First-principles data

HSE06+D3(BJ) run on WTaS2Se2 (R3m), Se-site Cl (next to 3 W), 1 in 8 finished: substitution energy = 0.53 eV
HSE run on Chevrel-phase Mo6LaSe8, Se-site P (4-fold site), 1 in 16 finished: substitution energy = 1.08 eV
r²SCAN run on magnesium metasilicate (Imm2), O-site S (site 1 of 4), 1 in 18 (remark: doubtful) finished: substitution energy = 5.74 eV
r²SCAN run on In6N2PAs3 (P1), As-site C (site 2 of 3), 1 in 6 finished: substitution energy = 3.11 eV
DFT-LDA run on CuBaSi (P-6m2), Cu-site Mn, 1 in 12 (remark: doubtful: it includes the strain energy of another functional's geometry) finished: substitution energy = 1.13 eV
optB88-vdW run on Ti5Ge (C2/m), Ti-site Ta (site 1 of 3), 1 in 30 (remark: doubtful: it includes the strain energy of another functional's geometry) finished: substitution energy = 0.59 eV
GGA-PBEsol run on CuCd2GaTe4 (I-42m), Al substituting for Cd, 1 in 8 finished: substitution energy = 0.57 eV
PET-OMAD-S (machine-learned potential) run on Al3In2As4Sb (I-4m2), As-site Sn (site 2 of 2), 1 in 12 finished: substitution energy = 1.48 eV
r²SCAN run on AgF3 (Im-3), O substituting for F, 1 in 24 finished: substitution energy = 3.07 eV
r2SCAN+rVV10 run on PtAg3 (Pm-3m), Zn substituting for Pt, 1 in 8 finished: substitution energy = -0.18 eV
PET-MAD-S 1.6 (machine-learned potential) run on Mo3Ta5 (C2/m), Ta-site Ti (site 3 of 3), 1 in 15 finished: substitution energy = -0.03 eV
HSE run on Y2TeSe (P4mm), I substituting for Te, 1 in 8 finished: substitution energy = 1.33 eV
GGA-PBEsol run on Ga4PAs2Sb (Pm), As-site Se (site 1 of 2), 1 in 8 (remark: doubtful: the k-mesh, or the interpolation on it, may be too coarse) finished: substitution energy = -0.03 eV
GGA-PBEsol run on PtIrSi4 (Fddd), Si-site Sb, 1 in 16 finished: substitution energy = 1.37 eV
OFR2 run on YFeSi (P4/nmm), Ti substituting for Y, 1 in 8 (remark: doubtful: it includes the strain energy of another functional's geometry) finished: substitution energy = 0.35 eV
SOGGA run on Ru6NiAl7 (R-3), Ge substituting for Al (next to 1 Ni and 7 Ru), 1 in 14 (remark: doubtful: it includes the strain energy of another functional's geometry) finished: substitution energy = 0.13 eV